r²SCAN+rVV10 run on BaLaRh (space group R-3m, No. 166) finished: atomic volume = 36.8 Å³ per atom
r2SCAN meta-GGA run on YAgMgF6 (space group P42nm, No. 102), electron trapped by its own lattice distortion finished: E_trap = 0.57 eV, energy level below the conduction band minimum = 2.33 eV, energy cost of the lattice distortion = 1.76 eV, hopping barrier = 0.47 eV
r²SCAN with HSE06 band edges run on Zn3SeS2 (space group Cc, No. 9), missing S atom (V_{S}), site at 0.39 0.25 0.63, multiplicity 4, Wyckoff letter a (remark: further charges may be stable) finished: (0/2+) transition level above the valence band = 1.52 eV, (0/2+) transition level below the conduction band = 1.46 eV, (2-/0) transition level above the valence band = 2.52 eV, (2-/0) transition level below the conduction band = 0.47 eV
r2SCAN meta-GGA run on Cu2O (cuprous oxide) (space group P21/m, No. 11), (100)-oriented surface, outermost layer half a plane of Cu, subsurface O finished: directionally averaged tensile surface stress = 0.6 N/m
r²SCAN with HSE06 band edges run on Mg5Se4S (space group Immm, No. 71), Se-on-S antisite (Se_{S}), in the growth regime where the defect forms most readily finished: formation energy with the Fermi level at midgap = -0.06 eV
r2SCAN meta-GGA run on Mg2Ir5GaB2(100) (space group P4/mbm, No. 127), outermost layer Ir, subsurface Mg finished: surface formation energy = 2.32 J/m^2
DD-RSH-CAM run on Zr2SeS3 (space group C2/m, No. 12), Al on the Zr site (Al_{Zr}), 4i Wyckoff site with reduced coordinates (0.25, 0, 0.12) (remark: further charges may be stable) finished: acceptor ionization energy (1-/0) = 0.28 eV, (1-/0) acceptor level below the conduction band = 1.22 eV
r²SCAN+rVV10 with HSE06 band edges run on Cd4Se3S (space group Pmn21, No. 31), missing S atom (V_{S}) (remark: further charges may be stable) finished: (0/2+) transition level above the valence band = 0.82 eV, (0/2+) transition level below the conduction band = 0.91 eV
r2SCAN meta-GGA run on Si (silicon), Ga–N complex (Ga_{Si}–N_{Si}) finished: energy of the lowest-lying structure found with net charge 0 and pair distance 3.85 Å, referenced to the closest pair = 0.84 eV, energy of the lowest-lying structure found with net charge 0 and pair distance 4.52 Å, referenced to the closest pair = 1.02 eV, energy of the lowest-lying structure found with net charge 0 and pair distance 5.45 Å, referenced to the closest pair = 1.02 eV
r²SCAN with HSE06 band edges run on half-Heusler YPdSb, missing Y atom (V_{Y}) finished: acceptor ionization energy (1-/0) = 0.01 eV, (1-/0) acceptor level below the conduction band = 0.42 eV, (2-/1-) double acceptor level above the valence band = 0.06 eV, (2-/1-) double acceptor level below the conduction band = 0.38 eV, (3-/2-) triple acceptor level above the valence band = 0.13 eV, (3-/2-) triple acceptor level below the conduction band = 0.30 eV
r2SCAN meta-GGA run on SrBi2O6(10-10) (space group P-31m, No. 162), outermost layer half a plane of SrO2, subsurface Bi finished: displacement of surface oxygen atoms away from the middle of the slab = -0.01 Å, displacement of surface strontium atoms away from the middle of the slab = -0.25 Å
r2SCAN meta-GGA run on Sb3O4Cl (space group P2/c), (100) surface, ending in half a plane of Cl over Sb, from the bulk band edges finished: E_vac − E_VBM = 6.87 eV
r2SCAN meta-GGA run on Zr5Sn3N(0001) (space group P63/mcm, No. 193), outermost layer Zr2N, subsurface Zr3Sn3 finished: WF = 2.67 eV
r²SCAN with HSE06 band edges run on Mg4CdS5 (space group I-4m2, No. 119), S-on-Cd antisite (S_{Cd}), in the growth regime where the defect forms most readily finished: defect formation energy of the +3 charge state for EF at the valence band edge = 1.05 eV, defect formation energy of the +2 charge state for EF at the valence band edge = 0.80 eV, defect formation energy of the +1 charge state for EF at the valence band edge = 1.15 eV, defect formation energy of the 0 charge state for EF at the valence band edge = 2.24 eV, defect formation energy of the -1 charge state for EF at the valence band edge = 4.51 eV, defect formation energy of the -2 charge state for EF at the valence band edge = 6.98 eV
r²SCAN+rVV10 run on MgCl2 (magnesium chloride) (space group P-3m1, No. 164) finished: lattice strain on going from bulk to free-standing monolayer = 0.0 %, interlayer distance in the bulk crystal = 5.83 Å, shortest interlayer contact = 3.73 Å
r²SCAN+rVV10 run on Ge(SO4)2 (space group C2/c), neutral S vacancy, S-rich finished: formation enthalpy = 7.35 eV
r²SCAN+rVV10 run on YBiTe3 (space group R3m) finished: calculated bandgap in the monolayer limit = 1.51 eV
r2SCAN meta-GGA run on BaCu6As2(001) (space group P4/mmm, No. 123), outermost layer half a plane of Ba, subsurface As finished: directionally averaged tensile surface stress = 0.3 N/m
r²SCAN with HSE06 band edges run on BGO (bismuth germanate), interstitial O (O_{i}) (remark: further charges may be stable) finished: number of unpaired electrons per defect of charge +1 = 1, number of unpaired electrons per defect of charge 0 = 0.00, number of unpaired electrons per defect of charge -2 = 0.00
r²SCAN with HSE06 band edges run on MgBeSn2P4 (space group I-4, No. 82), Fe on the Sn site (Fe_{Sn}), 2b (0, 0, 0.5) finished: (0/1+) donor level above the valence band = 0.28 eV, donor ionization energy (0/1+) = 1.60 eV, acceptor ionization energy (1-/0) = 0.63 eV, (1-/0) acceptor level below the conduction band = 1.24 eV, (2-/1-) double acceptor level above the valence band = 1.55 eV, (2-/1-) double acceptor level below the conduction band = 0.33 eV
r²SCAN+rVV10 with HSE06 band edges run on Ag2CdSnS4 (space group Pc, No. 7), Sb on the Sn site (Sb_{Sn}), in the growth regime where the defect forms most readily (remark: further charges may be stable) finished: formation energy with the Fermi level at midgap = 0.59 eV
PBE0 run on monoclinic hafnium oxide (space group P21/c, No. 14), Si–Ta complex (Si_{Hf}–Ta_{Hf}) finished: binding energy (isolated defects minus complex) for (Si_{Hf}–Ta_{Hf})^•• formed from Si_{Hf}^• + Ta_{Hf}^• = 0.12 eV, binding energy (isolated defects minus complex) for (Si_{Hf}–Ta_{Hf})^• formed from Si_{Hf}^× + Ta_{Hf}^• = 0.39 eV, binding energy (isolated defects minus complex) for (Si_{Hf}–Ta_{Hf})^× formed from Si_{Hf}^× + Ta_{Hf}^× = 0.27 eV, binding energy (isolated defects minus complex) for (Si_{Hf}–Ta_{Hf})′ formed from Si_{Hf}′ + Ta_{Hf}^× = 0.20 eV
r²SCAN with HSE06 band edges run on Hf2RhIrAs2 (space group Pm), Sn on As's site, site 1b at 0.62 0.5 0.38 finished: acceptor ionization energy (1-/0) = 0.01 eV, (1-/0) acceptor level below the conduction band = 0.55 eV
r2SCAN meta-GGA run on Sc2Ge1.3Si0.7O7 (space group C2/m, No. 12), random solid solution finished: mixing energy = 3.3 meV per atom, interaction parameter Ω = 0.079 eV per shared site, mass per unit volume = 3.94 g cm⁻³, deviation from Vegard's law, (V − V_Vegard)/V_Vegard = -0.1 %